{"formula": "HfZrIr", "sg": "Pnma", "xc": "r²SCAN", "small-sphere absorption in water over the 400–700 nm range [μm²/μm³]": 13, "small-sphere absorption in water over the 700–1350 nm range [μm²/μm³]": 5.0}
{"formula": "Mg2Cu2AgZn5", "sg": "P4/mbm", "xc": "r²SCAN", "small-sphere absorption in water over the 400–700 nm range [μm²/μm³]": 12, "small-sphere absorption in water over the 700–1350 nm range [μm²/μm³]": 1.9}
{"formula": "AgAuSb", "sg": "F-43m", "xc": "r²SCAN", "small-sphere absorption in water over the 400–700 nm range [μm²/μm³]": 15, "small-sphere absorption in water over the 700–1350 nm range [μm²/μm³]": 9.5}
{"formula": "BaNiCuAl5", "sg": "Imm2", "xc": "r²SCAN", "small-sphere absorption in water over the 400–700 nm range [μm²/μm³]": 13, "small-sphere absorption in water over the 700–1350 nm range [μm²/μm³]": 5.8}
{"formula": "Ir2Ga5", "sg": "C2/c", "xc": "r²SCAN", "small-sphere absorption in water over the 400–700 nm range [μm²/μm³]": 9.9, "small-sphere absorption in water over the 700–1350 nm range [μm²/μm³]": 3.4}
{"formula": "Sc4Pd5Pt", "sg": "C2/m", "xc": "r²SCAN", "small-sphere absorption in water over the 400–700 nm range [μm²/μm³]": 20, "small-sphere absorption in water over the 700–1350 nm range [μm²/μm³]": 7.0}
{"formula": "Zr3Ta3N", "sg": "Fd-3m", "xc": "r²SCAN", "small-sphere absorption in water over the 400–700 nm range [μm²/μm³]": 13, "small-sphere absorption in water over the 700–1350 nm range [μm²/μm³]": 4.8}
{"formula": "CaGe", "sg": "Cmcm", "xc": "r²SCAN", "small-sphere absorption in water over the 400–700 nm range [μm²/μm³]": 9.0, "small-sphere absorption in water over the 700–1350 nm range [μm²/μm³]": 6.4}
{"formula": "Pt6Cu2B", "sg": "Fm-3m", "xc": "r²SCAN", "small-sphere absorption in water over the 400–700 nm range [μm²/μm³]": 20, "small-sphere absorption in water over the 700–1350 nm range [μm²/μm³]": 3.9}
{"formula": "Sc6P3Se2S", "sg": "C2/m", "xc": "r²SCAN", "small-sphere absorption in water over the 400–700 nm range [μm²/μm³]": 12, "small-sphere absorption in water over the 700–1350 nm range [μm²/μm³]": 17}
{"formula": "La6FeIn2", "sg": "I4/mmm", "xc": "r²SCAN", "small-sphere absorption in water over the 400–700 nm range [μm²/μm³]": 16, "small-sphere absorption in water over the 700–1350 nm range [μm²/μm³]": 4.8}
{"formula": "Mg5Pd2Zn5", "sg": "Immm", "xc": "r²SCAN", "small-sphere absorption in water over the 400–700 nm range [μm²/μm³]": 14, "small-sphere absorption in water over the 700–1350 nm range [μm²/μm³]": 3.5}
{"formula": "SrCuIn6", "sg": "P4/mmm", "xc": "r²SCAN", "small-sphere absorption in water over the 400–700 nm range [μm²/μm³]": 11, "small-sphere absorption in water over the 700–1350 nm range [μm²/μm³]": 3.9}
{"formula": "Mg8RhBi2", "sg": "C2/m", "xc": "r²SCAN", "small-sphere absorption in water over the 400–700 nm range [μm²/μm³]": 12, "small-sphere absorption in water over the 700–1350 nm range [μm²/μm³]": 4.8}
{"formula": "HfPdZn11", "sg": "C2/m", "xc": "r²SCAN", "small-sphere absorption in water over the 400–700 nm range [μm²/μm³]": 13, "small-sphere absorption in water over the 700–1350 nm range [μm²/μm³]": 4.3}
{"formula": "Ca3Mg4Au4", "sg": "Immm", "xc": "r²SCAN", "small-sphere absorption in water over the 400–700 nm range [μm²/μm³]": 26, "small-sphere absorption in water over the 700–1350 nm range [μm²/μm³]": 3.3}
{"formula": "TaWGe", "sg": "P-62m", "xc": "r²SCAN", "small-sphere absorption in water over the 400–700 nm range [μm²/μm³]": 8.7, "small-sphere absorption in water over the 700–1350 nm range [μm²/μm³]": 3.1}
{"formula": "CaCu2Ga3", "sg": "P6/mmm", "xc": "r²SCAN", "small-sphere absorption in water over the 400–700 nm range [μm²/μm³]": 17, "small-sphere absorption in water over the 700–1350 nm range [μm²/μm³]": 3.7}
{"formula": "SrIrInGa", "sg": "R3m", "xc": "r²SCAN", "small-sphere absorption in water over the 400–700 nm range [μm²/μm³]": 26, "small-sphere absorption in water over the 700–1350 nm range [μm²/μm³]": 5.6}
{"formula": "Zn2In3Ga4", "sg": "C2/m", "xc": "r²SCAN", "small-sphere absorption in water over the 400–700 nm range [μm²/μm³]": 4.6, "small-sphere absorption in water over the 700–1350 nm range [μm²/μm³]": 1.2}
{"formula": "La2Rh4InSn3", "sg": "P-4m2", "xc": "r²SCAN", "small-sphere absorption in water over the 400–700 nm range [μm²/μm³]": 21, "small-sphere absorption in water over the 700–1350 nm range [μm²/μm³]": 7.4}
{"formula": "Nb4InC2P", "sg": "P-6m2", "xc": "r²SCAN", "small-sphere absorption in water over the 400–700 nm range [μm²/μm³]": 11, "small-sphere absorption in water over the 700–1350 nm range [μm²/μm³]": 6.0}
{"formula": "Pd7In", "sg": "I4/mmm", "xc": "r²SCAN", "small-sphere absorption in water over the 400–700 nm range [μm²/μm³]": 17, "small-sphere absorption in water over the 700–1350 nm range [μm²/μm³]": 3.6}
{"formula": "Sr2Zn4AlSn3", "sg": "P-4m2", "xc": "r²SCAN", "small-sphere absorption in water over the 400–700 nm range [μm²/μm³]": 10, "small-sphere absorption in water over the 700–1350 nm range [μm²/μm³]": 6.5}
{"formula": "VMnRuPt", "sg": "Pmmm", "xc": "r²SCAN", "small-sphere absorption in water over the 400–700 nm range [μm²/μm³]": 8.0, "small-sphere absorption in water over the 700–1350 nm range [μm²/μm³]": 3.7}
{"formula": "La3Cu4Si4", "sg": "Immm", "xc": "r²SCAN", "small-sphere absorption in water over the 400–700 nm range [μm²/μm³]": 12, "small-sphere absorption in water over the 700–1350 nm range [μm²/μm³]": 4.4}
{"formula": "SnNb4Se8", "sg": "C2/m", "xc": "r2SCAN+rVV10", "small-sphere absorption in water over the 400–700 nm range [μm²/μm³]": 7.9, "small-sphere absorption in water over the 700–1350 nm range [μm²/μm³]": 2.9}
{"formula": "NbMoRu", "sg": "P4/nmm", "xc": "r²SCAN", "small-sphere absorption in water over the 400–700 nm range [μm²/μm³]": 7.8, "small-sphere absorption in water over the 700–1350 nm range [μm²/μm³]": 2.6}
{"formula": "Rh5Te8", "sg": "P-3m1", "xc": "r²SCAN", "small-sphere absorption in water over the 400–700 nm range [μm²/μm³]": 17, "small-sphere absorption in water over the 700–1350 nm range [μm²/μm³]": 5.4}
{"formula": "La2CdSi2", "sg": "P4/mbm", "xc": "r²SCAN", "small-sphere absorption in water over the 400–700 nm range [μm²/μm³]": 14, "small-sphere absorption in water over the 700–1350 nm range [μm²/μm³]": 4.0}
{"formula": "HfTaN", "sg": "C2/m", "xc": "r²SCAN", "small-sphere absorption in water over the 400–700 nm range [μm²/μm³]": 16, "small-sphere absorption in water over the 700–1350 nm range [μm²/μm³]": 4.7}
{"formula": "Nb2VIr", "sg": "P42/mmc", "xc": "r²SCAN", "small-sphere absorption in water over the 400–700 nm range [μm²/μm³]": 9.5, "small-sphere absorption in water over the 700–1350 nm range [μm²/μm³]": 2.8}